DFT results

DFT-PBEsol gives the (111) UGe₃ surface in Pm3̄m (7.2 Å thick film) a theoretical energy gap of 0.0 eV. Experimentally, bulk UGe3 (Pm-3m) has a band gap of 0 eV (a metal, no gap).

DFT-PBEsol predicts that substitutional Co on the Ni site (Co_{Ni}) (4-fold site) in Y₂RhNi₃Ga₄ in C222 (site fraction 1/9) has a substitution energy of 0.4 eV.

SevenNet-0 (machine-learned potential) gives a neutral La interstitial in MgLa9Sn2 in P4/mmm (24-atom cell, from the pure elements) a formation energy of 2.5 eV.

DFT-r2SCAN gives the (101̄0) Ru₂IrO₆ surface in P3̄m1 (11.9 Å thick film) an avg. NN distance r_NN of 2.015 Å, a film thickness measured between the outermost atomic centers of 11.21 Å and a shortest interatomic distance d_min of 1.802 Å.

DFT-r2SCAN predicts that the (11-20) surface of Zr2Ni3Sn2 in R3m (6.5 Å film) has a work function of 4.2 eV.

DFT-HSE06 gives a neutral interstitial Kr atom (Krᵢ) in Sc₆In₂N in Fm3̄m (36-atom supercell) a DOS near E_F (about ±0.4 eV) of 0.628 states/eV per atom.

r2SCAN+SOC gives the (112̄0) Ti₂GaC surface in R3m (7.6 Å thick film) a DOS near E_F (about ±0.2 eV) of 0.767 states/eV per atom.

HSEsol predicts that the (11-20) surface of SrLaIr2Ga2 in P-3m1 (6.4 Å film) has a DOS near E_F (about ±0.2 eV) of 0.489 states/eV per atom.

PBEsol+DMFT gives the (010) MnFeGe surface in Pmmn (7.5 Å thick film) a theoretical energy gap of 0.0 eV.

DFT-HSE06 predicts that substitutional P on the O site (P_{O}) (site 2 of 4) in KB₂TaO₆ in Pmn2₁ (site fraction 1/24) has a theoretical energy separation between the highest filled and lowest empty states of 1.753 eV, a total magnetization of the cell of 1 μ_B and a largest on-site spin moment of 0.524 μ_B.

DFT-HSE06 gives the (101̄0) RbVBr₃ surface in P6₃/mmc (19.0 Å thick film) a theoretical energy gap of 3.3 eV.

DFT-PBEsol predicts that the (11-20) surface of CaAg2S2 in P-3m1 (8.3 Å film) has an ionisation energy of 4.6 eV.